When Ti_3 on O-terminated TiN(111), O filling every site of the next N layer (lowest-energy 3D or upright configuration) is calculated with r2SCAN+rVV10 (remark: an idealized termination), the minimum Ti-Ti interatomic distance in the cluster is 2.60 Å, the d_min(O_surf) is 1.89 Å, the net Bader charge of the cluster is 2.70 e, the Hirshfeld-partitioned net spin moment on the supported cluster is 3.0 Bohr magnetons and the binding energy of the cluster to the surface, relative to the free cluster in the same frozen geometry (positive if bound) is 8.73 eV. When a cluster of 6 Ti atoms on a 1L h-BN sheet (lowest-energy 3D or upright configuration) is calculated with r2SCAN+rVV10, the minimum Ti-Ti interatomic distance in the cluster is 2.33 Å, the d_min(N_surf) is 2.17 Å, the net Bader charge of the cluster is 1.94 e, the Hirshfeld-partitioned net spin moment on the supported cluster is 0.1 Bohr magnetons and the binding energy of the cluster to the surface, relative to the free cluster in the same frozen geometry (positive if bound) is 3.71 eV.